Compound & Symmetry & Case & Theory & Remark & Result \\
\hline
amorphous Si$_{3}$N$_{4}$ with 4.3 NH$_{2}$/nm² and 4.3 NH/nm² & - & band of the rock of NH2 bonded to Si (the lower in wavenumber of 2 such; one mode per cell) at the reacting site after the step N-H* + Hf(NMe2)4 → N-Hf(NMe2)3* + HNMe2, cell area 1.2 nm² & DFT-PBEsol & such values missed their lab check in r2SCAN+rVV10; one small patch, and a learned potential made the glass; the product may have lower forms & ω$_{harm}$ 818 cm-1 \\
intermediate in the aqueous oxidation of the Si-Sb bond of Si(OH)3-SbH2 (a cluster model of antimony-doped silicon) by H2O2 & - & 3 further explicit waters, etchant at 1 mol/L, multistep oxidation; at this point: adduct & B3LYP-D4/C-PCM & - & Si–Sb_LG distance (LG: leaving group) 2.651 Å \\
Rh & Fm-3m & silicon as a solute on the (111) face, Si adsorbed at a terrace fcc site, one atom every 8.0 Å along the step direction, unreconstructed stepped (332) surface with 12.3 Å wide terraces separated by close-packed, {111}-microfaceted B steps & DFT-PBEsol & - & height h above the ideal (unrelaxed) terrace 1.71 Å; shortest Si-Rh interatomic distance 2.31 Å \\
cathodic half-reaction [V(NH$_{3}$)(H$_{2}$O)$_{5}$]³⁺ + e⁻ → [V(NH$_{3}$)(H$_{2}$O)$_{5}$]²⁺ in aqueous medium & - & - & LC-ωPBE-D3(BJ)/SMD//B3LYP-D4 with no outer waters and a literature proton hydration energy & the same calculation in ωB97M-V/SMD missed its lab check; the method's mean absolute error on like measurements is 0.44 V & E⁰ vs. standard hydrogen electrode 0.57 V \\